Calculated properties

Fe13In3 [Amm2, No. 38] by PET-OMat-S (machine-learned potential) => elastic-constant Debye temperature TD 331.7 K
Sr2As3P3 [Cm] by HSE06 (remark: doubtful: it includes the strain energy of another functional's geometry) => enthalpy of mixing ΔH_mix from the C2/m end members SrP3 and SrAs3 35.31 meV/atom
GeMnSc [I4/mmm, No. 139], (001) face, t_film = 13.4 Å by mBEEF => WF 3.3 eV
stannite Cu2SiTe4Zn by DSH => theoretical largest gap near EF 1.248 eV, theoretical E_LUMO − E_HOMO 1.248 eV; vs observed: band gap = 1.47 eV (stannite, 300 K, direct)
TaV2Ru [F-43m], neutral V vacancy (next to 4 Ru and 4 V), 32-atom cell by HSE06 => density of states within about 0.4 eV of the Fermi energy 0.645 states/eV per atom
As2LaNiRu [P4/nmm, No. 129] by LDA => density of states within about 0.2 eV of the Fermi energy 0.603 states/eV per atom
AgGa2Rh2 [P4/mbm, No. 127], point defect Rh(Ag)^{0}, 30-atom supercell by HSEsol => density of states within about 0.4 eV of the Fermi energy 0.324 states/eV per atom
C2GeNb4Sb [P-6m2, No. 187], point defect Sb(i)^{0}, 32-atom supercell by r²SCAN => displacement d_max of the most displaced host atom 3.248 Å